| Formula | Symmetry | Theory | Fraction of hole scattering due to polar phonons in the pure crystal at 900 K [%] | AMSET p-type PF_best/PF_worst at 900 K and the optimal doping for the best axis | Maximum p-type power factor along the best axis at 900 K from AMSET [μW/(cm K²)] | AMSET electrical conductivity at 900 K for a hole concentration of 10¹⁹ cm⁻³ [S/cm] | μ_p from AMSET at 900 K and 10¹⁹ holes/cm³ [cm²/(V s)] |
|---|---|---|---|---|---|---|---|
| Ga₂TeS₂ | I4₁md, no. 109 | AMSET without the carriers' screening of phonons (r2SCAN's bands fitted to HSE06's, with spin-orbit coupling) | 95 | 1.4 | 3.9 | 1 | 1 |
| Ba₃Sn₂P₄ | P2₁/c, no. 14 | AMSET without the carriers' screening of phonons (r2SCAN's bands fitted to HSE06's, with spin-orbit coupling) | 96 | 3.0 | 5.2 | 2 | 1 |
| NbBr₂Cl₂ | Immm, no. 71 | AMSET without the carriers' screening of phonons (r2SCAN's bands fitted to HSE06's, with spin-orbit coupling) | 81 | 20.2 | 0.2 | 0.00 | 0.0 |
| MgCdZn2Te4 | I-42m | AMSET without the carriers' screening of phonons (r2SCAN's bands fitted to HSE06's, with spin-orbit coupling) | 93 | 1.1 | 14.6 | 19 | 12 |